DFT results

We ran Boltzmann equation in r2SCAN, with Sm's mass set to 167.3 on InO3Sm (space group P63cm) (temperature: 300, mass of: Sm, mass: 167.3) and found that its orientation-averaged phonon thermal conductivity at room temperature from the Boltzmann transport equation using r²SCAN and a modified mass for one element is 13.40 W/mK, its largest principal value of the r2SCAN BTE lattice thermal conductivity tensor at room temperature with the mass of one element artificially altered is 13.78 W/mK, its lattice thermal conductivity along the least conductive direction at room temperature (BTE, r2SCAN, one element's atomic mass modified) is 13.21 W/mK, its ratio of κph along the most conductive direction to that along the least conductive at room temperature with one element assigned a different mass (Boltzmann transport, r²SCAN meta-GGA) is 1.04, its mean phonon thermal conductivity of the isotopically pure crystal at room temperature from the Boltzmann transport equation in r2SCAN, with the mass of one element altered is 13.76 W/mK and its mean relative phonon linewidth at room temperature (BTE, r2SCAN, one element's mass changed) is 1.7 %. When LuAl(BO3)2 (space group R-3) (temperature: 300, grain: 20, mass of: Lu, mass: 45.0) is calculated with Boltzmann equation in r2SCAN, with Lu's mass set to 45, the orientation-averaged phonon thermal conductivity at room temperature from the Boltzmann transport equation using r²SCAN and a modified mass for one element is 17.85 W/mK, the largest principal value of the r2SCAN BTE lattice thermal conductivity tensor at room temperature with the mass of one element artificially altered is 18.85 W/mK, the lattice thermal conductivity along the least conductive direction at room temperature (BTE, r2SCAN, one element's atomic mass modified) is 15.84 W/mK, the ratio of κph along the most conductive direction to that along the least conductive at room temperature with one element assigned a different mass (Boltzmann transport, r²SCAN meta-GGA) is 1.19, the mean phonon thermal conductivity of the isotopically pure crystal at room temperature from the Boltzmann transport equation in r2SCAN, with the mass of one element altered is 17.98 W/mK and the mean relative phonon linewidth at room temperature (BTE, r2SCAN, one element's mass changed) is 1.0 %. When SnSeS (space group P-3m1) (temperature: 300, mass of: Se, mass: 32.1) is calculated with Boltzmann equation in r2SCAN+rVV10, with Se's mass set to 32.1, the orientation-averaged phonon thermal conductivity at room temperature from the Boltzmann transport equation using r²SCAN and a modified mass for one element is 8.74 W/mK, the largest principal value of the r2SCAN BTE lattice thermal conductivity tensor at room temperature with the mass of one element artificially altered is 12.47 W/mK, the lattice thermal conductivity along the least conductive direction at room temperature (BTE, r2SCAN, one element's atomic mass modified) is 1.26 W/mK, the ratio of κph along the most conductive direction to that along the least conductive at room temperature with one element assigned a different mass (Boltzmann transport, r²SCAN meta-GGA) is 9.87, the mean phonon thermal conductivity of the isotopically pure crystal at room temperature from the Boltzmann transport equation in r2SCAN, with the mass of one element altered is 8.93 W/mK and the mean relative phonon linewidth at room temperature (BTE, r2SCAN, one element's mass changed) is 2.2 %. We ran Boltzmann equation in r2SCAN, with Ga's mass set to 27 on AlGaLa2O6 (space group R-3) (temperature: 300, grain: 20, mass of: Ga, mass: 27.0) and found that its orientation-averaged phonon thermal conductivity at room temperature from the Boltzmann transport equation using r²SCAN and a modified mass for one element is 5.55 W/mK, its largest principal value of the r2SCAN BTE lattice thermal conductivity tensor at room temperature with the mass of one element artificially altered is 6.68 W/mK, its lattice thermal conductivity along the least conductive direction at room temperature (BTE, r2SCAN, one element's atomic mass modified) is 4.99 W/mK, its ratio of κph along the most conductive direction to that along the least conductive at room temperature with one element assigned a different mass (Boltzmann transport, r²SCAN meta-GGA) is 1.34, its mean phonon thermal conductivity of the isotopically pure crystal at room temperature from the Boltzmann transport equation in r2SCAN, with the mass of one element altered is 5.56 W/mK and its mean relative phonon linewidth at room temperature (BTE, r2SCAN, one element's mass changed) is 2.7 %. We ran Boltzmann equation in r2SCAN, with Na's mass set to 6.9 on NaCdSb (space group F-43m) (temperature: 300, mass of: Na, mass: 6.9) and found that its orientation-averaged phonon thermal conductivity at room temperature from the Boltzmann transport equation using r²SCAN and a modified mass for one element is 2.13 W/mK, its largest principal value of the r2SCAN BTE lattice thermal conductivity tensor at room temperature with the mass of one element artificially altered is 2.13 W/mK, its lattice thermal conductivity along the least conductive direction at room temperature (BTE, r2SCAN, one element's atomic mass modified) is 2.13 W/mK, its ratio of κph along the most conductive direction to that along the least conductive at room temperature with one element assigned a different mass (Boltzmann transport, r²SCAN meta-GGA) is 1.00, its mean phonon thermal conductivity of the isotopically pure crystal at room temperature from the Boltzmann transport equation in r2SCAN, with the mass of one element altered is 2.14 W/mK and its mean relative phonon linewidth at room temperature (BTE, r2SCAN, one element's mass changed) is 2.2 %. We ran Boltzmann equation in r2SCAN, with Ca's mass set to 169 on tricalcium uranate (space group P21/c) (temperature: 300, mass of: Ca, mass: 169.0) and found that its orientation-averaged phonon thermal conductivity at room temperature from the Boltzmann transport equation using r²SCAN and a modified mass for one element is 1.24 W/mK, its largest principal value of the r2SCAN BTE lattice thermal conductivity tensor at room temperature with the mass of one element artificially altered is 1.32 W/mK, its lattice thermal conductivity along the least conductive direction at room temperature (BTE, r2SCAN, one element's atomic mass modified) is 1.15 W/mK, its ratio of κph along the most conductive direction to that along the least conductive at room temperature with one element assigned a different mass (Boltzmann transport, r²SCAN meta-GGA) is 1.15, its mean phonon thermal conductivity of the isotopically pure crystal at room temperature from the Boltzmann transport equation in r2SCAN, with the mass of one element altered is 1.24 W/mK and its mean relative phonon linewidth at room temperature (BTE, r2SCAN, one element's mass changed) is 7.2 %. We ran Boltzmann equation in r2SCAN, with Mg's mass set to 65.4 on spinel MgO4Rh2 (temperature: 300, grain: 20, mass of: Mg, mass: 65.4) and found that its orientation-averaged phonon thermal conductivity at room temperature from the Boltzmann transport equation using r²SCAN and a modified mass for one element is 49.43 W/mK, its largest principal value of the r2SCAN BTE lattice thermal conductivity tensor at room temperature with the mass of one element artificially altered is 49.43 W/mK, its lattice thermal conductivity along the least conductive direction at room temperature (BTE, r2SCAN, one element's atomic mass modified) is 49.43 W/mK, its ratio of κph along the most conductive direction to that along the least conductive at room temperature with one element assigned a different mass (Boltzmann transport, r²SCAN meta-GGA) is 1.00, its mean phonon thermal conductivity of the isotopically pure crystal at room temperature from the Boltzmann transport equation in r2SCAN, with the mass of one element altered is 52.84 W/mK and its mean relative phonon linewidth at room temperature (BTE, r2SCAN, one element's mass changed) is 0.3 %. We ran Boltzmann equation in r2SCAN, with Ba's mass set to 87.6 on BaBiClO2 (space group Cmcm) (temperature: 300, mass of: Ba, mass: 87.6) and found that its orientation-averaged phonon thermal conductivity at room temperature from the Boltzmann transport equation using r²SCAN and a modified mass for one element is 3.43 W/mK, its largest principal value of the r2SCAN BTE lattice thermal conductivity tensor at room temperature with the mass of one element artificially altered is 5.93 W/mK, its lattice thermal conductivity along the least conductive direction at room temperature (BTE, r2SCAN, one element's atomic mass modified) is 1.22 W/mK, its ratio of κph along the most conductive direction to that along the least conductive at room temperature with one element assigned a different mass (Boltzmann transport, r²SCAN meta-GGA) is 4.88, its mean phonon thermal conductivity of the isotopically pure crystal at room temperature from the Boltzmann transport equation in r2SCAN, with the mass of one element altered is 3.44 W/mK and its mean relative phonon linewidth at room temperature (BTE, r2SCAN, one element's mass changed) is 2.5 %.